Relaxed structures from a DFT study of a Mo vacancy near the interface of amorphous HfO2 on monolayer MoS2

They can include metastable forms and reference structures, such as a clean host or a free molecule. Learned potentials proposed many of the starting structures, and made any amorphous part.

A periodic cell (H16Hf92Mo31O192S64, charge +3, net moment 1 μB), relaxed in HSE06+D3(BJ):
395
Lattice="12.6898 10.9897 0 -12.6898 10.9897 0 0 0 19.6023" pbc="T T T"
S -1.84 17.772 1.543
S -0.25 20.532 1.535
S 1.318 1.272 1.58
S -3.441 4.042 1.583
S -0.264 3.979 1.581
S 2.917 3.968 1.608
S -5.032 6.793 1.581
S -1.814 6.824 1.637
S 4.487 6.776 1.649
S 7.657 6.794 1.573
S -9.777 9.539 1.567
S -6.628 9.531 1.601
S 6.068 9.541 1.619
S 9.252 9.555 1.579
S -8.205 12.26 1.588
S -5.04 12.278 1.591
S 4.458 12.298 1.63
S 7.619 12.278 1.594
S 10.826 12.278 1.586
S -6.615 15.011 1.586
S -3.433 15.029 1.586
S -0.26 15.029 1.612
S 2.894 15.031 1.636
S 6.058 15.039 1.584
S 1.329 17.772 1.57
S 4.47 17.788 1.603
S 1.343 6.678 1.721
S -3.468 9.561 1.653
S -1.868 12.318 1.66
S 1.293 12.293 1.682
S -0.263 9.56 1.927
S 2.613 9.345 2.309
Mo -0.272 0.355 3.108
Mo -1.866 3.111 3.128
Mo 1.315 3.076 3.149
Mo 6.099 5.849 3.134
Mo -6.617 5.881 3.121
Mo -3.45 5.875 3.118
Mo -8.213 8.622 3.131
Mo -5.071 8.606 3.143
Mo 7.68 8.622 3.123
Mo -9.795 11.351 3.128
Mo -6.629 11.355 3.136
Mo 9.232 11.369 3.111
Mo -8.183 14.071 3.143
Mo -5.033 14.116 3.118
Mo 7.651 14.127 3.11
Mo -3.44 16.882 3.091
Mo -0.264 16.88 3.113
Mo 2.903 16.878 3.14
Mo -1.83 19.608 3.071
Mo 1.321 19.608 3.091
Mo 2.961 5.743 3.176
Mo -0.267 5.755 3.152
Mo 4.658 8.567 3.227
Mo -1.929 8.677 3.216
Mo -3.486 11.394 3.166
Mo 6.043 11.362 3.166
Mo 2.92 11.527 3.246
Mo 1.308 14.146 3.194
Mo 4.501 14.141 3.164
Mo -1.869 14.167 3.167
Mo -0.336 11.471 3.265
S 2.712 9.4 4.358
S 1.326 6.699 4.583
S 9.289 9.515 4.61
S 10.813 12.261 4.647
S -1.862 17.798 4.617
S -0.256 20.499 4.617
S 1.292 1.237 4.664
S 2.927 3.942 4.713
S -3.456 4.045 4.655
S -0.28 3.971 4.692
S 4.548 6.72 4.724
S -5.037 6.774 4.666
S -1.868 6.766 4.665
S 7.695 6.791 4.651
S -9.807 9.52 4.658
S -6.648 9.528 4.686
S -3.539 9.536 4.678
S 6.162 9.544 4.745
S -8.21 12.247 4.68
S -5.077 12.304 4.683
S 7.657 12.301 4.656
S -1.965 12.366 4.735
S -6.593 15.009 4.668
S -3.472 15.09 4.659
S -0.282 15.104 4.695
S 2.925 15.081 4.705
S 6.1 15.06 4.669
S 1.315 17.804 4.658
S 4.495 17.788 4.669
S 4.524 12.345 4.755
S 1.292 12.357 4.772
S -0.348 9.645 4.862
O -0.739 9.973 6.338
H -3.291 10.129 6.585
H 9.049 10.11 6.697
H -1.515 7.307 7.013
H -3.904 14.669 7.12
H -1.574 18.437 7.063
H -3.677 3.413 7.161
O -10.233 12.986 7.196
O 2.475 13.111 7.22
O -0.625 2.557 7.324
O -0.609 7.389 7.319
O 11.874 10.646 7.264
O -3.228 10.756 7.314
O -0.643 13.263 7.29
O 9.132 10.803 7.354
H 6.263 16.442 7.447
O -0.673 18.485 7.389
H 6.27 5.471 7.472
O -5.968 6.303 7.535
O 1.574 4.758 7.599
O 6.705 6.331 7.569
O 3.572 6.669 7.643
Hf 10.722 12.177 7.559
Hf -2.372 12.573 7.577
O 1.499 15.748 7.592
O 3.596 17.575 7.614
O -3.954 13.921 7.734
O -8.398 9.785 7.797
O 1.844 9.854 7.829
O 4.269 9.851 7.78
O -7.416 14.917 7.778
O 5.301 14.887 7.798
O -10.812 9.749 7.927
O 8.932 13.807 7.919
O -7.554 12.082 8.231
Hf 1.043 2.833 8.334
Hf 3.553 4.768 8.3
O -1.7 4.963 8.334
Hf -0.005 9.166 8.296
Hf -9.634 11.467 8.288
Hf 3.081 11.573 8.305
O 5.143 12.117 8.255
Hf 0.981 13.851 8.34
Hf 3.546 15.69 8.26
O -5.098 9.013 8.444
O -1.746 15.841 8.355
Hf -0.062 20.259 8.406
O 7.53 9.012 8.494
Hf 0.059 5.771 8.569
Hf -9.464 8.205 8.594
Hf 3.223 8.293 8.596
Hf -6.207 13.598 8.643
Hf 0.019 16.796 8.556
Hf 6.581 13.614 8.665
Hf -6.713 10.222 8.797
Hf 5.944 10.251 8.846
O 1.201 7.608 8.941
O 1.253 18.482 9.011
O -5.159 11.691 9.116
Hf -5.482 7.055 9.239
O 7.469 11.683 9.245
O 1.046 1.094 9.288
Hf 7.181 7.087 9.282
O -1.936 8.898 9.28
O 1.054 12.103 9.256
O -3.571 6.441 9.411
Hf -3.563 10.065 9.363
Hf 9.072 10.087 9.414
O 10.454 11.714 9.45
O -2.226 11.806 9.35
O -2.01 19.862 9.422
O -7.385 8.088 9.533
O 5.25 8.134 9.546
O -3.594 17.452 9.454
O 2.943 3.221 9.562
Hf -3.096 4.394 9.623
O 2.893 14.185 9.572
O -5.241 15.4 9.579
O 7.474 15.403 9.558
Hf -3.131 15.455 9.746
O 0.54 4.24 9.883
O 0.505 15.244 9.869
O 3.727 16.496 10.146
O 3.688 5.539 10.179
O 0.426 9.731 10.24
O 3.153 11.146 10.286
O -9.52 11.153 10.287
O 0.448 20.68 10.344
O -0.465 6.563 10.434
O -0.522 17.543 10.427
O -6.76 13.522 10.518
O 5.942 13.555 10.524
O -1.595 3.205 10.604
O -1.603 14.218 10.634
O 2.99 8.274 10.691
O -6.859 10.586 10.725
O 3.046 19.247 10.703
O -4.181 8.567 10.808
O 5.769 10.601 10.778
Hf -2.458 7.344 10.92
O 8.427 8.566 10.862
O -4.127 13.652 10.971
O 8.549 13.654 11.011
Hf -2.477 18.396 10.959
O -6.188 6.244 11.067
O 6.437 6.249 11.074
Hf 0.848 8.01 11.161
O -3.79 10.955 11.248
Hf -11.52 11.497 11.188
Hf 1.156 11.512 11.155
Hf 0.882 18.91 11.153
Hf 4.563 7.012 11.274
O 8.86 10.954 11.317
Hf -2.368 12.566 11.324
Hf 10.307 12.564 11.334
Hf 4.612 17.962 11.264
O -2.421 5.365 11.37
Hf -5.564 12.072 11.397
Hf 7.093 12.078 11.429
O -2.431 16.383 11.427
Hf 2.948 3.97 11.463
Hf 2.969 14.971 11.456
Hf -0.485 4.674 11.65
Hf -5.888 15.165 11.567
Hf 6.85 15.17 11.564
Hf -0.482 15.688 11.658
Hf -8.623 10.216 11.824
Hf 4.035 10.243 11.871
O 1.527 16.403 11.933
O 1.512 5.376 11.967
O 1.804 2.285 12.089
O -1.054 8.308 12.087
O 1.806 13.273 12.076
O -1.032 19.257 12.125
O -0.637 0.762 12.187
O -0.646 11.74 12.16
O -7.811 15.211 12.3
O 4.903 15.251 12.29
O -7.467 8.608 12.446
O 2.04 10.22 12.436
O 5.165 8.624 12.474
O -10.578 10.244 12.466
Hf -4.404 9.309 12.734
Hf 8.276 9.331 12.776
O -4.484 4.7 13.037
O -3.39 7.412 12.962
O 1.502 7.879 13.002
O -8.1 11.648 12.987
O 4.539 11.666 13.042
O -5.797 13.427 13.009
O 6.874 13.442 13.042
O -4.514 15.691 13.015
O -3.402 18.423 12.996
O 1.53 18.873 13.002
O 3.759 6.543 13.12
O -5.526 10.894 13.133
O 3.781 17.542 13.121
O 7.119 10.894 13.172
O -2.866 12.706 13.277
O 9.824 12.7 13.306
O -0.368 3.583 13.367
O -0.354 14.567 13.355
O -2.729 9.854 13.51
O 9.979 9.851 13.517
O -0.494 6.163 13.63
O -0.476 17.136 13.617
O 2.796 4.022 13.687
O 2.804 15.017 13.661
Hf 1.793 6.073 13.97
Hf -1.622 7.967 14.039
Hf 1.81 17.07 13.969
Hf 1.337 2.598 14.137
Hf -1.491 11.366 14.131
Hf 11.208 11.359 14.136
Hf 1.35 13.588 14.127
Hf -1.61 18.947 14.06
O -6.645 5.979 14.197
O 6.03 5.968 14.186
Hf -7.645 7.77 14.3
Hf 5.025 7.752 14.32
Hf -4.13 14.04 14.273
Hf 8.561 14.034 14.288
Hf -4.609 6.311 14.395
O -5.48 8.337 14.356
O 7.179 8.338 14.374
Hf 1.613 9.453 14.363
Hf -6.76 11.907 14.409
Hf 5.915 11.914 14.447
Hf 4.661 15.484 14.444
Hf -4.623 17.304 14.39
Hf 1.627 20.446 14.356
Hf 4.647 4.485 14.452
O -0.42 9.612 14.505
O -0.41 20.59 14.53
O 1.723 11.528 14.643
O -10.975 11.531 14.65
O -9.109 9.118 14.812
O 3.57 9.117 14.813
O -2.662 6.215 15.126
O -7.87 13.503 15.13
O 4.812 13.521 15.143
O -2.675 17.178 15.115
Hf -1.101 4.802 15.174
Hf -1.095 15.788 15.154
O -0.222 1.766 15.346
O 0.954 4.572 15.313
O 1.359 7.546 15.349
O -0.219 12.757 15.33
O 0.961 15.558 15.3
O 1.386 18.534 15.346
O -2.476 14.281 15.433
O -2.479 3.296 15.457
O -4.843 4.571 15.517
O 3.45 5.855 15.463
O -5.136 12.796 15.509
O 7.54 12.808 15.535
O -4.855 15.547 15.502
O 3.448 16.822 15.461
O -6.951 10.328 15.62
O 5.716 10.337 15.663
O -2.48 11.548 15.8
O 10.21 11.541 15.807
O -2.676 8.732 15.869
O 9.971 8.725 15.867
O 2.283 2.595 16.096
O 2.286 13.587 16.092
O -7.433 7.835 16.334
O 5.249 7.834 16.349
O -0.671 6.527 16.438
O -0.683 17.559 16.371
O -4.813 6.993 16.482
O 7.859 6.967 16.467
Hf -5.621 8.943 16.547
Hf 7.073 8.934 16.571
O -11.024 9.679 16.619
O 1.668 9.684 16.616
O -7.389 15.522 16.593
O 5.309 15.529 16.601
Hf -11.392 11.712 16.702
Hf 1.305 11.72 16.694
Hf -8.789 9.513 16.825
Hf 3.902 9.524 16.826
Hf -1.439 2.095 17.032
Hf -1.435 13.093 17.02
Hf -2.471 7.141 17.112
Hf -8.436 13.438 17.089
Hf 4.252 13.458 17.099
O -0.831 15.089 17.137
Hf -2.491 18.119 17.097
O -0.828 4.079 17.155
Hf 0.857 7.73 17.23
O -4.578 10.528 17.158
O 8.095 10.545 17.155
Hf 0.847 18.725 17.217
Hf 1.247 3.985 17.28
Hf -5.466 5.11 17.328
Hf -2.386 10.202 17.341
Hf 10.282 10.198 17.337
O -9.332 11.525 17.286
O 3.355 11.532 17.297
Hf 1.246 14.984 17.269
Hf -5.472 16.081 17.319
Hf 3.818 5.992 17.439
O -0.587 11.134 17.397
O 12.092 11.123 17.41
Hf 3.819 16.984 17.433
Hf -4.91 12.555 17.477
Hf 7.768 12.569 17.502
O 3.08 7.929 17.803
O 1.644 16.922 17.829
O 3.082 18.911 17.787
O 1.661 5.924 17.861
O -1.001 8.474 17.927
O -6.856 12.558 17.902
O 5.821 12.571 17.929
O -1.045 19.446 17.924
O 0.579 2.215 18.005
O 3.273 3.996 18.039
O 0.57 13.216 17.993
O 3.264 14.998 18.042
O -7.031 9.495 18.112
O 5.656 9.489 18.138
O -4.857 14.439 18.12
O 7.827 14.456 18.138
O -3.489 5.685 18.225
O -2.917 12.286 18.18
O 9.76 12.285 18.187
O -3.505 16.666 18.22
O 9.014 8.536 18.253
O -3.595 8.556 18.302
H -6.855 10.385 18.444
H 5.835 10.389 18.445
O -7.008 6.131 18.518
O 5.68 6.113 18.527
H -3.116 4.879 18.588
H -3.131 15.865 18.593
H 5.851 6.941 18.98
H -6.85 6.955 18.983
H -3.644 8.404 19.246
H 8.928 8.403 19.198

A periodic cell (H16Hf92Mo31O192S64, charge +2), relaxed in HSE06+D3(BJ):
395
Lattice="12.6898 10.9897 0 -12.6898 10.9897 0 0 0 19.6023" pbc="T T T"
S -1.873 17.806 1.544
S -0.276 20.568 1.533
S 1.29 1.303 1.574
S -0.288 4.044 1.601
S 2.886 3.99 1.609
S -3.454 4.099 1.587
S 1.331 6.652 1.583
S -5.044 6.838 1.591
S 4.438 6.824 1.618
S 7.622 6.838 1.563
S -9.805 9.574 1.567
S -6.654 9.573 1.606
S 6.051 9.599 1.59
S 9.229 9.601 1.566
S -8.235 12.297 1.591
S -5.072 12.322 1.603
S 4.437 12.346 1.615
S 7.606 12.332 1.585
S 10.808 12.325 1.586
S -6.653 15.054 1.584
S -3.467 15.067 1.594
S -0.295 15.063 1.621
S 2.863 15.067 1.637
S 6.038 15.083 1.585
S 1.298 17.805 1.571
S 4.447 17.826 1.604
S -1.816 6.89 1.669
S -3.49 9.608 1.672
S 1.252 12.331 1.687
S -1.899 12.352 1.68
S -0.275 9.584 1.966
S 2.599 9.415 2.205
Mo -0.296 0.391 3.106
Mo 1.287 3.101 3.142
Mo -1.891 3.153 3.129
Mo 2.878 5.816 3.125
Mo -6.639 5.922 3.123
Mo -3.461 5.923 3.132
Mo 6.051 5.901 3.116
Mo -8.241 8.661 3.132
Mo 7.649 8.673 3.104
Mo -9.827 11.386 3.127
Mo -6.663 11.397 3.142
Mo 6.025 11.411 3.149
Mo 9.211 11.412 3.104
Mo -8.216 14.111 3.142
Mo -5.071 14.166 3.125
Mo 7.634 14.175 3.11
Mo -3.479 16.925 3.09
Mo -0.296 16.917 3.116
Mo 2.876 16.914 3.139
Mo -1.861 19.647 3.065
Mo 1.292 19.643 3.089
Mo -0.235 5.84 3.178
Mo 4.616 8.63 3.182
Mo -5.1 8.651 3.151
Mo -1.955 8.729 3.246
Mo -3.521 11.44 3.183
Mo 2.896 11.561 3.226
Mo -1.904 14.208 3.18
Mo 1.278 14.183 3.2
Mo 4.477 14.18 3.159
Mo -0.367 11.51 3.287
S 2.62 9.409 4.257
S 7.643 6.844 4.635
S 9.254 9.557 4.598
S 7.635 12.343 4.648
S 10.789 12.299 4.646
S -1.899 17.841 4.615
S -0.287 20.534 4.612
S 1.264 1.273 4.665
S -0.303 4.009 4.676
S 2.889 4.006 4.684
S -3.473 4.088 4.662
S 1.289 6.685 4.674
S -5.06 6.817 4.67
S -1.878 6.817 4.682
S 4.473 6.779 4.676
S -9.838 9.556 4.657
S -6.682 9.569 4.691
S -3.582 9.583 4.692
S 6.119 9.59 4.72
S -8.248 12.291 4.681
S -5.119 12.355 4.693
S 4.502 12.374 4.74
S -6.64 15.073 4.663
S -3.512 15.139 4.666
S -0.312 15.144 4.702
S 2.902 15.116 4.704
S 6.076 15.098 4.667
S 1.287 17.839 4.657
S 4.468 17.825 4.668
S -1.999 12.409 4.75
S 1.275 12.389 4.772
S -0.372 9.694 4.902
O -0.765 10.03 6.386
H -3.358 10.131 6.598
H 9.024 10.122 6.689
H -1.513 7.323 6.998
H -1.533 18.441 7.006
H -3.882 14.65 7.111
H -3.691 3.415 7.156
O -10.231 12.988 7.209
O 2.486 13.128 7.237
O -0.628 2.563 7.341
O -0.619 7.407 7.34
O -3.261 10.75 7.33
O 11.878 10.655 7.272
O -0.641 13.272 7.301
O 9.133 10.802 7.358
H 6.26 16.44 7.446
O -0.652 18.491 7.386
H 6.271 5.469 7.467
O -5.971 6.299 7.543
Hf 10.719 12.183 7.549
O 1.58 4.756 7.619
O 6.708 6.326 7.577
Hf -2.362 12.553 7.569
O 1.5 15.751 7.6
O 3.597 17.57 7.626
O 3.586 6.666 7.666
O -3.928 13.914 7.742
O -8.398 9.78 7.805
O 1.843 9.861 7.836
O 4.269 9.857 7.789
O -7.413 14.909 7.787
O 5.303 14.887 7.806
O -10.811 9.749 7.935
O 8.924 13.816 7.92
O -7.552 12.076 8.238
Hf 1.044 2.835 8.341
Hf 3.555 4.764 8.303
O -1.698 4.968 8.338
Hf -0.011 9.181 8.3
Hf -9.633 11.468 8.293
Hf 3.082 11.577 8.309
O 5.146 12.12 8.262
Hf 0.981 13.855 8.346
Hf 3.546 15.684 8.263
O -1.741 15.855 8.357
Hf -0.061 20.265 8.407
O -5.101 9.005 8.455
O 7.532 9.016 8.494
Hf 0.063 5.779 8.566
Hf -9.464 8.202 8.601
Hf 3.219 8.298 8.594
Hf -6.203 13.593 8.645
Hf 0.023 16.802 8.558
Hf 6.585 13.615 8.668
Hf -6.714 10.216 8.802
Hf 5.945 10.253 8.848
O 1.2 7.614 8.945
O 1.255 18.484 9.023
O -5.162 11.686 9.131
Hf -5.482 7.046 9.245
O 7.47 11.685 9.25
O 1.046 1.094 9.295
Hf 7.183 7.094 9.28
O -1.938 8.898 9.301
O 1.057 12.105 9.261
O -3.568 6.444 9.414
Hf -3.565 10.06 9.371
Hf 9.076 10.09 9.412
O 10.448 11.721 9.445
O -2.22 11.794 9.35
O -2.009 19.862 9.425
O -7.386 8.082 9.54
O 5.257 8.141 9.549
O -3.597 17.448 9.458
O 2.946 3.217 9.574
Hf -3.092 4.398 9.621
O 2.895 14.188 9.586
O -5.233 15.384 9.579
O 7.475 15.41 9.566
Hf -3.127 15.452 9.739
O 0.537 4.243 9.888
O 0.505 15.247 9.873
O 3.691 5.533 10.189
O 0.425 9.737 10.248
O 3.73 16.495 10.153
O -9.52 11.152 10.293
O 3.158 11.15 10.292
O 0.446 20.681 10.349
O -0.461 6.564 10.438
O -0.52 17.545 10.432
O -6.758 13.517 10.521
O 5.946 13.557 10.53
O -1.596 3.206 10.606
O -1.601 14.214 10.631
O 2.993 8.277 10.688
O -6.862 10.58 10.731
O 3.048 19.248 10.71
O -4.184 8.561 10.819
O 5.773 10.601 10.782
Hf -2.455 7.347 10.923
O 8.427 8.565 10.862
O -4.124 13.644 10.977
O 8.549 13.655 11.014
Hf -2.477 18.393 10.958
O -6.187 6.243 11.078
O 6.44 6.242 11.067
Hf 0.849 8.013 11.161
Hf -11.519 11.498 11.192
Hf 1.162 11.514 11.159
Hf 0.881 18.914 11.157
Hf 4.568 7.015 11.267
O -3.786 10.951 11.255
O 8.861 10.954 11.319
Hf -2.365 12.56 11.322
Hf 10.307 12.564 11.333
Hf 4.614 17.96 11.268
O -2.42 5.366 11.372
Hf -5.563 12.066 11.397
Hf 7.096 12.078 11.433
O -2.429 16.38 11.424
Hf 2.955 3.969 11.469
Hf 2.974 14.973 11.464
Hf -5.882 15.159 11.566
Hf 6.855 15.17 11.571
Hf -0.483 4.675 11.65
Hf -0.481 15.686 11.659
Hf -8.626 10.211 11.828
Hf 4.041 10.242 11.875
O 1.527 16.399 11.94
O 1.512 5.37 11.974
O 1.806 2.282 12.096
O -1.051 8.307 12.093
O 1.809 13.274 12.082
O -1.033 19.256 12.128
O -0.639 0.761 12.188
O -0.642 11.741 12.163
O -7.804 15.197 12.304
O 4.908 15.249 12.298
O 2.046 10.221 12.438
O -7.468 8.605 12.453
O 5.168 8.62 12.477
O -10.582 10.238 12.469
Hf -4.401 9.305 12.742
Hf 8.273 9.327 12.776
O -4.48 4.701 13.046
O -3.386 7.41 12.972
O 1.509 7.878 13
O -8.104 11.642 12.993
O 4.545 11.666 13.045
O -5.795 13.42 13.012
O 6.879 13.441 13.047
O -4.507 15.683 13.013
O -3.402 18.418 12.994
O 1.53 18.869 13.007
O 3.76 6.537 13.104
O -5.528 10.887 13.133
O 3.782 17.538 13.125
O 7.123 10.893 13.176
O -2.861 12.701 13.277
O 9.824 12.7 13.307
O -0.368 3.583 13.369
O -0.353 14.566 13.357
O 9.977 9.847 13.517
O -2.728 9.852 13.517
O -0.49 6.164 13.637
O -0.476 17.135 13.622
O 2.802 4.018 13.693
O 2.807 15.016 13.669
Hf 1.798 6.072 13.97
Hf -1.616 7.965 14.046
Hf 1.809 17.067 13.974
Hf 1.337 2.597 14.139
Hf -1.489 11.365 14.134
Hf 11.205 11.358 14.136
Hf 1.351 13.587 14.13
Hf -1.613 18.944 14.06
O -6.643 5.979 14.204
O 6.036 5.96 14.174
Hf 5.021 7.737 14.32
Hf -7.648 7.766 14.305
Hf -4.128 14.032 14.273
Hf 8.564 14.035 14.294
Hf 4.655 4.477 14.45
Hf -4.604 6.313 14.405
O -5.48 8.334 14.363
O 7.179 8.331 14.374
Hf 1.617 9.451 14.364
Hf -6.759 11.902 14.409
Hf -4.622 17.298 14.388
Hf 1.623 20.442 14.36
O -0.414 9.613 14.502
Hf 5.92 11.914 14.452
Hf 4.664 15.485 14.452
O -0.413 20.587 14.532
O 1.729 11.529 14.644
O -10.978 11.526 14.651
O -9.115 9.111 14.817
O 3.576 9.115 14.809
O -2.657 6.214 15.135
O -7.868 13.494 15.131
O 4.815 13.52 15.147
O -2.674 17.175 15.115
Hf -1.095 4.801 15.18
Hf -1.096 15.784 15.158
O -0.224 1.762 15.345
O 0.961 4.567 15.312
O 1.359 7.548 15.345
O -0.216 12.755 15.331
O 0.96 15.557 15.304
O 3.472 5.873 15.448
O -2.474 14.276 15.435
O 1.378 18.53 15.352
O -2.476 3.296 15.46
O -4.839 4.574 15.525
O -5.13 12.782 15.508
O 7.543 12.81 15.541
O -4.855 15.539 15.496
O 3.447 16.823 15.466
O -6.955 10.318 15.615
O 5.721 10.338 15.665
O -2.475 11.543 15.804
O 10.208 11.538 15.806
O -2.658 8.726 15.875
O 9.964 8.721 15.867
O 2.284 2.586 16.095
O 2.289 13.588 16.094
O -7.443 7.827 16.341
O 5.257 7.832 16.346
O -0.661 6.518 16.448
O -0.686 17.551 16.381
O -4.81 7.001 16.495
O 7.862 6.955 16.463
Hf -5.635 8.941 16.549
Hf 7.079 8.925 16.574
O -11.029 9.674 16.623
O 1.677 9.684 16.612
O -7.384 15.517 16.581
O 5.312 15.532 16.602
Hf -11.394 11.707 16.703
Hf 1.312 11.719 16.695
Hf -8.798 9.507 16.83
Hf 3.912 9.525 16.823
Hf -1.436 2.091 17.035
Hf -1.431 13.087 17.024
Hf -2.454 7.141 17.123
Hf -8.433 13.428 17.089
Hf 4.255 13.459 17.103
O -0.83 15.083 17.139
Hf -2.497 18.115 17.099
O -0.819 4.073 17.155
Hf 0.875 7.727 17.234
O -4.572 10.506 17.163
O 8.094 10.545 17.152
Hf 0.841 18.721 17.223
Hf 1.256 3.978 17.282
Hf -5.46 5.112 17.338
Hf 10.277 10.197 17.339
O -9.334 11.518 17.286
O 3.36 11.533 17.296
Hf 1.248 14.982 17.273
Hf -5.467 16.069 17.317
Hf 3.826 5.99 17.434
Hf -2.371 10.193 17.35
O -0.577 11.133 17.397
O 12.089 11.118 17.407
Hf 3.82 16.985 17.44
Hf -4.903 12.538 17.478
Hf 7.768 12.568 17.509
O 1.688 5.916 17.816
O 3.089 7.929 17.795
O 1.642 16.92 17.832
O 3.074 18.909 17.794
O -0.976 8.477 17.922
O -6.85 12.544 17.895
O 5.821 12.573 17.931
O -1.054 19.444 17.923
O 0.579 2.206 18.003
O 3.283 3.986 18.031
O 0.574 13.214 17.994
O 3.266 14.999 18.043
O -7.042 9.501 18.11
O 5.661 9.483 18.132
O -4.847 14.423 18.108
O 7.83 14.454 18.14
O -3.485 5.683 18.223
O 8.998 8.53 18.246
O -2.91 12.272 18.181
O 9.761 12.279 18.185
O -3.506 16.659 18.218
O -3.544 8.557 18.337
H -6.87 10.393 18.441
O -7.008 6.118 18.522
O 5.687 6.086 18.517
H 5.843 10.374 18.456
H -3.115 4.89 18.617
H -3.131 15.869 18.614
H -6.849 6.909 19.043
H 5.856 6.859 19.061
H 8.896 8.407 19.191
H -3.538 8.397 19.281
